Q: What does PBEsol on HSE06 geometries give for a B–N defect pair (B_Si–N_Si) in diamond cubic silicon (#227) (charge -1, spin 1/2, about C3v symmetry, nucleus: Si with 4 Si at 2.35 to 2.36 Å, 8.13 Å from the atom with the most spin, mean of 3 alike) (remark: sensitive to the k-mesh; rough, as it's sensitive to the k-mesh; the isotropic part lacks core polarization)?
A: The isotropic hyperfine constant a(²⁹Si) is -5.78 MHz and the anisotropic part b of the silicon-29 hyperfine interaction (where A∥ = a + 2b) is -0.39 MHz.

Q: What does scalar-relativistic r2SCAN give for a two-atom system of uncharged Al and Cu in free space (lowest state identified, atoms colliding head-on, vs. initial relative kinetic energy) (remark: not checked against measurements)?
A: The classical turning point at 1 eV is 1.660 Å, the classical turning point at 3 eV is 1.559 Å, the classical turning point at 10 eV is 1.357 Å, the classical turning point at 30 eV is 1.122 Å, the classical turning point at 100 eV is 0.878 Å and the classical turning point at 300 eV is 0.670 Å.

Q: What does HSE06-D3(BJ)//r2SCAN+rVV10 give for the reaction Ti(CH3)* + F* + Al(CH3)3(g) → Ti(CH3)2* + AlF(CH3)2(g) at a top Ti atom (originally bonded to 4 O and 2 F) on fluorinated anatase TiO2(101), with 10.3 F per nm² (1.16 nm² slab cell) (remark: not checked against measurements; a state may be metastable)?
A: The reaction energy ΔE for taking up the ligand is 0.35 eV.

Q: What does PBEsol give for a random distribution of Si on the Ir sublattice of orthorhombic IrSi (iridium monosilicide) (#62) (3.0 defects per 100 lattice sites, i.e. 6% of the Ir sublattice) (remark: a cell changed shape, which a film might not allow)?
A: The typical d_NN(Ir–Ir) is 2.79 Å, the typical nearest-neighbor distance from Ir to Si is 2.38 Å and the typical d_NN(Si–Si) is 2.70 Å.

Task: estimate the r2SCAN+rVV10 result for the band of the antisymmetric deformation of CH3 bonded to Si (6 modes per cell) at the reacting site after the step SiMe3(NMe2) → SiMe3* + NMe2* on m-HfO2(-111) surface without adsorbates (1.3 nm² per periodic cell) (remark: such values missed their lab check in r2SCAN+rVV10; the product may have lower forms).
Answer: ν̃_harm of the band's lowest-wavenumber component 1426 cm⁻¹, harmonic vibrational frequency of the band's highest mode 1452 cm⁻¹, harmonic IR band position for out-of-plane polarization 1447 cm⁻¹ and harmonic IR band position for light polarized parallel to the surface 1435 cm⁻¹

Q: What does CCSD(T)//ωB97X-D3(BJ) give for the gas-phase dissociative electron attachment e⁻ + Bi(SH)2 → Bi(SH)⁻ + SH (remark: not checked against measurements)?
A: The thermochemical threshold E_th(0 K) is 0.48 eV.

Q: What does r2SCAN-D4//ωB97X-D3(BJ) give for the gas-phase dissociation HfCpH3 → HfH3 + Cp (remark: not checked against measurements)?
A: The BDE at 0 K is 4.78 eV.

Task: estimate the r2SCAN ΔSCF on r2SCAN+rVV10 geometries result for a C atom (bonded to 3 F and C; C-F 1.33 to 1.38 Å, C-C 1.50 Å) of intact adsorbed hexafluoroacetylacetone (enol) on bare Mo(110) slab (areal coverage of 0.89 per square nanometer) (remark: not checked against measurements).
Answer: core-level C 1s binding-energy shift (relative to C bonded to 3 F and C in gaseous Hhfac, 1.34, 1.34, 1.34 and 1.52 Å from its heavy neighbours, after adding the adsorbate-free surface's work function) -2.53 eV, initial-state part of the C 1s shift (relative to C bonded to 3 F and C in gaseous Hhfac, 1.34, 1.34, 1.34 and 1.52 Å from its heavy neighbours, after adding the adsorbate-free surface's work function) 0.00 eV and final-state (screening) part of the C 1s shift (relative to C bonded to 3 F and C in gaseous Hhfac, 1.34, 1.34, 1.34 and 1.52 Å from its heavy neighbours, after adding the adsorbate-free surface's work function) -2.53 eV

Task: estimate the LAK result for tetragonal LaAuBi2 (#129) (at the r2SCAN equilibrium geometry) (remark: without dispersion, so weakly bound layers or chains may lie too far apart).
Answer: Sharvin conductance per unit area through the (001) plane 0.226 ×10¹⁵ S/m², Sharvin conductance per unit area through the (100) plane 0.401 ×10¹⁵ S/m², Sharvin conductance per unit area through the (110) plane 0.355 ×10¹⁵ S/m², Sharvin conductance per unit area through the (101) plane 0.383 ×10¹⁵ S/m² and Sharvin conductance per unit area through the (111) plane 0.348 ×10¹⁵ S/m²

Q: What does r2SCAN-D4//ωB97X-D3(BJ) give for CF3CF=CHF(g) dissociating to CF3CCHF(g) and F(g) (parent molecule: (Z)-1,2,3,3,3-pentafluoropropene) (remark: not checked against measurements)?
A: The BDE at 0 K is 5.07 eV.

Q: What does CCSD(T)//PBE0-D3(BJ) give for the gas-phase reaction Al(N(CH3)2)Br2 → Al(CH3NCH2)Br2 + H (remark: not checked against measurements)?
A: The heat of reaction, ΔH, at 298 K is 386.9 kJ/mol.

Q: What does HSE06 give for a N-on-Ga antisite defect (N_Ga) in wurtzite gallium nitride (charge +3, spin 1/2, about Cs symmetry, nucleus: Ga with 4 N at 1.94 to 1.96 Å, 3.49 Å from the atom with the most spin)?
A: The ⁶⁹Ga quadrupolar coupling constant C_Q is 4.22 MHz, the EFG asymmetry parameter η is 0.72, the spin-up minus spin-down electron count in the atom's Voronoi cell is -0.002 electrons and the p-projected spin magnetization within the atom's PAW sphere is -0.001 electrons.

Q: What does binary-encounter-Bethe (BEB) theory on Hartree-Fock orbitals with an ωB97M-V threshold give for gaseous AsOI2 (name: diiodooxoarsenic) (remark: not checked against measurements)?
A: The maximum of the total ionization cross section σ_ion(E) for electron collisions is 14.1 Å² and the electron energy at the ionization cross section maximum is 60 eV.

Task: estimate the rev-vdW-DF2 result for AlHCp adsorbed on Al-terminated γ-TiAl(110).
Answer: sum of net atomic Bader charges over the adsorbate -0.80 e, ΔΦ (after minus before adsorption) at one adsorbate per 1.37 nm² -0.28 eV and highest-frequency harmonic mode of the adsorbate 3135 cm⁻¹

Q: What does HSE06-D3(BJ)//r2SCAN+rVV10 give for the reaction Sn* + 2 AlCl3(g) → [2 Al in Sn's place, with 2 Cl adsorbed]* + SnCl4(g) at a top Sn atom (originally bonded to 5 O) on bare rutile SnO2(110) (1.29 nm² cell) (remark: not checked against measurements; sensitive to the slab's thickness; the new atom lies far from the old one's site)?
A: The ΔE of the conversion reaction is -4.79 eV.

Task: estimate the B2GP-PLYP-D3(BJ)//ωB97X-D3(BJ) result for the gas-phase dissociative electron attachment e⁻ + SiCl2(NMe2) → SiCl(NMe2)⁻ + Cl (remark: not checked against measurements).
Answer: thermochemical threshold E_th(0 K) 2.48 eV

Task: estimate the rev-vdW-DF2//r2SCAN+rVV10 result for the reaction [C4H10O2Si]H* + Hf(NMe2)4 → [C4H10O2Si]Hf(NMe2)3* + HNMe2 (Hf(NMe2)4 = tetrakis(dimethylamido)hafnium) at a full inhibitor layer of butyltrihydroxysilane (bound by Si(nBu)(OH)3 + H* → SiC4H11O2* + H2O; 2.8 per nm²), less one molecule per cell, on a-SiO2 with a surface OH coverage of 4.1 per nm² (in-plane cell area 1.45 nm²) (remark: not checked against measurements; one patch of a glass that a learned potential made; the slab has a lower form).
Answer: energy change of reaction from isolated reactants to adsorbed products -2.27 eV and net reaction energy with reactants and products at infinite separation -1.29 eV

Task: estimate the r2SCAN ΔSCF on r2SCAN+rVV10 geometries result for a Ti atom (bonded to 4 Br, and to 3 Cu of the surface) of intact adsorbed TiBr4 on bare Cu(111) slab (areal coverage of 1.14 per square nanometer) (remark: not checked against measurements; less sure for a transition metal in a compound).
Answer: shift in Ti 2p3/2 core ionisation energy (binding energy plus adsorbate-free surface work function) relative to titanium attached to 4 Br in TiBr4 gas -4.40 eV, initial-state Ti 2p3/2 CLS vs Ti bonded to 4 Br in TiBr4(g), after adding Φ of the adsorbate-free surface -0.93 eV and final-state (FS) term of the Ti 2p3/2 CLS (ref. Ti bound to 4 Br in TiBr4 gas, adsorbate-free surface WF added) -3.47 eV

Task: estimate the r2SCAN with semicore states result for an O atom (bonded to 3 In and 1 Ga at 1.90 to 2.32 Å) in amorphous indium gallium zinc oxide with an atomic ratio of In:Ga:Zn = 2:1:1 (sample 5, generated by quenching, no defect introduced) (remark: such values missed their lab check; a learned potential made the glass; the sign means little, as η is near 1).
Answer: NQCC C_Q for ¹⁷O 1.51 MHz

Q: What does HSE06 give for B replacing P (B_P) in cubic ordered InAs0.25P0.75 (#215) (atomically ordered alloy)?
A: The trap level E_t − E_v (-/2-) is 0.52 eV and the trap depth E_c − E_t (-/2-) is 0.62 eV.

Q: What does r2SCAN on r2SCAN+rVV10 geometries give for a free-standing (011) film of 8 cation layers cut from polar orthorhombic (Pca21) ZrO2 (polar axis c, in-plane lattice relaxed, with areas as cut, with 1 × (OH⁻ added on the positive face and H⁺ added on the negative face) per 38 Å² cell) (remark: not checked against measurements; rough, as the bare film leaves this phase)?
A: The H2O uptake energy of the bare film, normalised to the number of charge pairs placed on its faces (negative if favourable) is 0.382 eV.

Q: What does rev-vdW-DF2 give for the cyclo[C(CH2CH3)(SiI3)CHCHCHCH](a) → cyclo[C(CH2CH3)(SiI2)CHCHCHCH](a) + I(a) step on a NiSi2(111) slab with Si termination (remark: the barrier may be too low, as DFT didn't follow the whole path)?
A: The breaking Si-I bond distance at the TS is 3.38 Å, the absolute value of the transition-state imaginary frequency, frozen slab is 21 cm⁻¹, the net adsorbate charge at the transition state from Bader analysis is -1.42 e and the zero-point energy correction to the forward activation energy is -0.04 eV.

Q: What does r2SCAN+rVV10//rev-vdW-DF2 give for the splitting of Al(CH3)3* into Al(CH3)2* and CH3* on the aluminum-terminated (001) face of theta-CuAl2 after preadsorption of 8.2 chlorine atoms per square nanometer (slab cell with a surface area of 1.46 nm²) (remark: the same calculation in rev-vdW-DF2 missed its lab check on clean surfaces' barriers; the surface itself rearranges; the layer rearranges into a higher form than its reference, and a lower one may exist; it binds differently on the clean surface)?
A: The ΔE_TS relative to the clean surface (gas-phase reference for both) is 1.13 eV.

Q: What does rev-vdW-DF2 give for CrB-type tantalum monoboride?
A: The d_min(B-B) is 1.891 Å, the nearest B–Ta separation is 2.396 Å and the d_min(Ta-Ta) is 2.910 Å.

Q: What does HSE06 give for the N dopant at the O site of amorphous Ga-Zn-O with cation ratio Ga:Zn = 2:1 (O site, first coordination shell in the undefected structure: 2 Ga (1.83, 1.94 Å) + 1 Zn (2.09 Å)) (remark: a learned potential made the glass; not checked against measurements, and a related check on crystals missed; the RPA puts such levels lower in energy; one site in one model; includes a lasting rearrangement of the glass)?
A: The trap depth E_c − E_t (+/-) is 1.58 eV.

Task: estimate the ωB97M-V//ωB97X-D3(BJ) result for the gas-phase dissociation GaCpMe⁻ (rearranged) → GaCp + CH3⁻ (remark: not checked against measurements).
Answer: reaction energy for dissociation at 0 K 1.85 eV

Task: estimate the PBE0-D3(BJ) result for gaseous [AlCl2(NEtMe)]2.
Answer: μ 1.36 D, energy of the highest-lying occupied molecular orbital -8.42 eV, calculated frontier orbital energy gap 7.96 eV, zero point energy 611.9 kJ/mol, molar entropy under standard conditions of pressure, 298 K 595 J/(mol K) and harmonic vibrational frequency of the most intense IR band 594 cm⁻¹

Task: estimate the r2SCAN + a Boltzmann size-effect model result for anti-NiAs-type rhodium monoboride (no grain boundaries, completely diffuse surface scattering, orientation average) (remark: not checked against measurements; its bulk resistivity comes from a calculation that missed its lab check).
Answer: electrical resistivity at T = 295 K for a square cross-section interconnect line with 5 nm width 46.0 uOhm cm, electrical resistivity at T = 295 K for a square cross-section interconnect line with 10 nm width 26.9 uOhm cm, electrical resistivity at T = 295 K for a square cross-section interconnect line with 20 nm width 17.2 uOhm cm and electrical resistivity at T = 295 K for a square cross-section interconnect line with 50 nm width 11.2 uOhm cm

Q: What does harmonic transition-state theory on rev-vdW-DF2 give for CH2CHCH2* ⟶ CH2CHCH* + H* at the Si-terminated (011) facet of PtSi (lattice constants b < a < c) (remark: this method missed its lab check on barriers)?
A: The lg(k_fwd/s⁻¹) at 200 °C is 3.0, the lg(k_fwd/s⁻¹) at 300 °C is 4.8, the lg(k_fwd/s⁻¹) at 400 °C is 6.1 and the base-10 logarithm of the per-site reverse rate constant in s⁻¹ at 300 °C and unit coverages is 0.5.

Task: estimate the rev-vdW-DF2 result for the reaction Ti(NH)Cl* + H* → Ti(NH)* + HCl* on the N/Ti-terminated TiN(100) surface (remark: this method missed its lab check; the saddle is only one stage's, and another may be higher; freeing the products takes more than this barrier; a lower minimum lies just before the saddle; DFT didn't follow the whole path; a reactant or product has no intact minimum).
Answer: barrier height from the separately adsorbed reactants 2.38 eV

Q: What does ωB97M-V/SMD//B3LYP-D4 with no outer waters give for the aqueous conversion of [Pt(C2H7NO)(H2O)2]²⁺ (square planar, singlet, ligand bound by 1 alcohol OH and 1 amine N, protonated at coordinated alcohol O) to [Pt(C2H7NO)(H2O)3]²⁺ (square planar, singlet, ligand bound by 1 amine N, protonated at alcohol O) (balanced by liquid water; ligand, in any protonation state: ethanolamine) (remark: not checked against measurements)?
A: The standard free energy change ΔG° at 25 °C is 9.4 kJ/mol.

Q: What does rev-vdW-DF2 give for the elementary reaction HCN* → CH* + N* on Si-terminated MoSi2(112) (tetragonal phase) at a preadsorbed Si coverage of 16.9 nm⁻² (slab cell with a surface area of 1.24 nm²) (remark: not checked against measurements; the surface itself rearranges; the layer rearranges into a lower form than its reference; the layer has a lower arrangement that the search missed)?
A: The ΔE_r (each adsorbed species calculated separately) is -0.41 eV.